monoclinic Ba2MnRuO6 (101) (C2/m)
functional: DFT (r2SCAN)
surface energy: 0.99 J/m2

hexagonal Mg2Mn3O8 (0001) (P63mc)
functional: r²SCAN+U
remark: may be polar
surface energy: 1.09 J/m2

tetragonal ordered BeHg0.125Cd0.875Ge2P4 (211) (I-4)
functional: DFT (r2SCAN)
surface energy: 0.81 J/m2

orthorhombic ThWSn2 (011) (Pnma)
functional: r²SCAN+rVV10
surface energy: 1.10 J/m2

Ag2CdGeTeSe3 (Cm), (010) surface
functional: r²SCAN+rVV10
surface energy: 0.52 J/m2

trigonal AlSiCN (20-21) (P3m1)
functional: DFT (r2SCAN)
remark: may be polar
surface energy: 1.52 J/m2

monoclinic AgSbTe (100) (C2/m)
functional: r²SCAN+rVV10
surface energy: 0.29 J/m2

tetragonal Ga2TeSe2 (103) (I41md)
functional: DFT (r2SCAN)
surface energy: 0.51 J/m2

orthorhombic LaIn4 (001) (Cmmm)
functional: DFT (r2SCAN)
surface energy: 0.71 J/m2

RbSr2Nb3O10 (P4/mmm), (001) surface
functional: DFT (r2SCAN)
surface energy: 0.23 J/m2

tetragonal Co3Al2Si (111) (P4/mmm)
functional: DFT (r2SCAN)
surface energy: 2.30 J/m2

tetragonal Ti2Ta3Mo4 (109) (I4/mmm)
functional: DFT (LDA)
surface energy: 2.70 J/m2

monoclinic Rb2ZrTe3 (100) (P21/c)
functional: r²SCAN+rVV10
surface energy: 0.27 J/m2

monoclinic Pt5B2 (11-1) (C2/c)
functional: r²SCAN+rVV10
surface energy: 1.84 J/m2

triclinic Pb15Zr16VO48 (10-1) (P1)
functional: DFT (r2SCAN)
remark: perhaps lowered by a distortion
surface energy: 0.90 J/m2

orthorhombic Ga2SnO4 (011) (Ama2)
functional: DFT (r2SCAN)
remark: may be polar
surface energy: 1.05 J/m2

tetragonal Pb8Zr4Ti3SnO24 (001) (I4mm)
functional: DFT (r2SCAN)
remark: may be polar
surface energy: 0.90 J/m2

ZnMo8O10 (I41md), (112) surface
functional: r²SCAN+rVV10
surface energy: 2.14 J/m2

hexagonal Ti5Si3C (21-31) (P63/mcm)
functional: DFT-PBEsol
surface energy: 2.60 J/m2

tetragonal AgInSiSe4 (100) (I-4)
functional: r²SCAN+rVV10
surface energy: 0.68 J/m2

triclinic Te3SeO8 (001) (P-1)
functional: r²SCAN+D4
surface energy: 0.20 J/m2

rhombohedral K2(N3)Br (10-11) (R-3m)
functional: DFT (r2SCAN)
surface energy: 0.20 J/m2

orthorhombic TlAgTe (112) (Pnma)
functional: r²SCAN+rVV10
surface energy: 0.44 J/m2

Sr2Sc2O5 (Ima2), (110) surface
functional: r²SCAN+rVV10
surface energy: 1.49 J/m2